PET-OMat-S (machine-learned potential) gives Ni substituting for Pd (site 1 of 2) in TiAl3-type Pd3In (space group I4/mmm) (1 in 24) a substitution energy of 0.6 eV. DFT-r2SCAN gives Ga_Ge⁰ (site 2 of 3) in La₂Cu₃GaGe₄ (space group P4̄m2, No. 115) (30-atom supercell, referenced to the pure elements) a formation enthalpy of -0.1 eV. DFT-PBEsol predicts that RbYTl2I6 (space group R3) has a Debye temperature from elastic constants of 66.80 K. DFT-PBEsol gives an InAlPAs(010) slab (space group Pmm2, No. 25) (thickness t = 10.2 Å) a calculated minimum direct band gap of 1.264 eV. DFT-r2SCAN gives P_Se in MgZnSeTe (space group R3m, No. 160) (1/16 substitution) a substitution energy of 2.6 eV. MACE-MPA-0 (machine-learned potential) predicts that LaSc2In3 (space group P4/mmm) has a formation energy from the elements of -0.5 eV atom⁻¹. DFT (LDA) predicts that CoRe₂O₈ (space group P3̄m1, No. 164) has a density of states N(E) averaged over approximately E_F ± 0.4 eV of 0.321 states/eV per atom, an electron spin polarization in an energy window around E_F of -98.75 % and a highest spin magnetic moment among all atomic sites of 2.492 Bohr magnetons. DFT-PBEsol predicts that a RuIrCu(001) slab (space group P4/nmm, No. 129) (thickness t = 10.8 Å) has a surface energy per unit area of 3.5 J/m². DFT-r2SCAN gives V_Sr⁰ (site 1 of 3) in Sr₃Gd₄O₉ (space group R3, No. 146) (32-atom supercell) a total magnetization of the cell of 54 Bohr magnetons and a highest spin magnetic moment among all atomic sites of 6.920 Bohr magnetons. GAM predicts that BaAgZn2 (space group R3m) has a density of states N(E) averaged over approximately E_F ± 0.4 eV of 0.617 states/eV per atom. MACE-MPA-0 (machine-learned potential) predicts that Na₂ZrGe₂SO₆ (space group P1̄, No. 2) (middle one of the dopant pairs) has an energy change ΔE on forming the pair from isolated defects of -0.310 eV. DFT-PBEsol gives V_Rb⁰ (4-fold site) in Rb₃PtO₄ (space group I4/mmm, No. 139) (32-atom supercell, referenced to the pure elements) a formation enthalpy of 2.7 eV. SCAN+rVV10 predicts that an Ag₄Cu₃(101) slab (space group I4/mmm, No. 139) (thickness t = 8.4 Å) has a calculated E_g of 0.0 eV. rVV10 predicts that Hf3SnS8 (space group P2/m) has a cell volume per atom of 23 Å³/atom. DFT-PBEsol gives Al substituting for Pt (site 2 of 3) in FePt5 (space group C2/m) (1 in 40) a substitution energy of -2.0 eV. DFT-PBEsol gives Cu_In⁰ (10-fold site) in CaCu₄In₈ (space group C2/m, No. 12) (26-atom supercell, referenced to the pure elements) a formation enthalpy of -0.4 eV. BEEF-vdW gives the (100) surface of Mo2Ge3 (space group C2/m) (11.1 Å film) (remark: doubtful: it includes the strain energy of another functional's geometry) a surface energy per unit area of 1.1 J/m². DFT-PBEsol gives Fe_Ti in TiCu₂Al (space group Fm3̄m, No. 225) (1/8 substitution) a substitution energy of 1.5 eV. PET-OMAD-S (machine-learned potential) predicts that CuInSn (space group F4̄3m, No. 216) has a modulus of rigidity (Hill average) of 18.57 GPa, an isotropic Young's modulus in the Voigt–Reuss–Hill (VRH) scheme of 50.86 GPa, a C11 of 98.50 GPa, a C12 of 48.37 GPa, a C44 of 15.16 GPa and a Poisson's ratio (Voigt–Reuss–Hill average) of 0.370. MS-B86bl predicts that V_Sb⁰ (8-fold site) in Zr₃Pt₄Sb₄ (space group I4̄2m, No. 121) (33-atom supercell) (remark: doubtful: the moment doesn't fit the electron count, so bands are partly filled on this k-mesh) has a calculated largest spacing between adjacent energy levels near the Fermi level of 0.284 eV and a calculated occupied-unoccupied gap of 0.000 eV. PET-OMat-S (machine-learned potential) gives a Rh₄Ni(001) slab (space group Immm, No. 71) (thickness t = 13.2 Å) a surface energy per unit area of 2.3 J/m². r2SCAN+SOC predicts that a neutral Ga-on-Sc antisite in Sc3PtGa5 (space group P-62m) (27-atom cell, from the pure elements) (remark: doubtful: it includes the strain energy of another functional's geometry) has a formation enthalpy of 2.6 eV. WC predicts that Zn_Au (site 2 of 5) in PtAu₁₅ (space group P6̄m2, No. 187) (with 6.67% zinc) has a density of states N(E) averaged over approximately E_F ± 0.4 eV of 0.323 states/eV per atom. r2SCAN-L predicts that Ba₂ZnSi₂O₇ (space group C2/c, No. 15) (remark: doubtful: it includes the strain energy of another functional's geometry) has a formation energy from the elements of -2.9 eV atom⁻¹.